First-principles data

crystal & symmetry & method & result \\
\hline
Ba2PdZnAl6 & R-3m & r2SCAN & Ba 5d contribution to N(EF) in states per eV per Ba atom 0.36; Pd 4d contribution to N(EF) in states per eV per Pd atom 0.090; Zn 3d contribution to N(EF) in states per eV per Zn atom 0.016; Al 3p contribution to N(EF) in states per eV per Al atom 0.25 \\
La₂CoGe & P2₁/m, #11 & r2SCAN & La 5d contribution to N(EF) in states per eV per La atom 0.74; La 4f contribution to N(EF) in states per eV per La atom 0.065; Co 3d contribution to N(EF) in states per eV per Co atom 0.58; Ge 4s contribution to N(EF) in states per eV per Ge atom 0.031; Ge 4p contribution to N(EF) in states per eV per Ge atom 0.31 \\
AgInSe₂ & R3m, #160 & r2SCAN+rVV10 & Ag 4d contribution to N(EF) in states per eV per Ag atom 0.16; In 5s contribution to N(EF) in states per eV per In atom 0.058; In 5p contribution to N(EF) in states per eV per In atom 0.045; Se 4p contribution to N(EF) in states per eV per Se atom 0.22 \\
CuAu6Ga2 & C2/m & r2SCAN & Cu 3d contribution to N(EF) in states per eV per Cu atom 0.096; Au 5d contribution to N(EF) in states per eV per Au atom 0.093; Ga 4s contribution to N(EF) in states per eV per Ga atom 0.15; Ga 4p contribution to N(EF) in states per eV per Ga atom 0.35 \\